Calculations on B$_2$Cu$_{11}$O$_{26}$Sc$_{13}$ (P1, #1) (near pair) with r2SCAN meta-GGA yield a shortest B–B distance of 3.831 Å.
With r2SCAN meta-GGA, we obtain for Zn8BS9 (Cm) (close pair) a shortest B–B distance of 4.439 Å.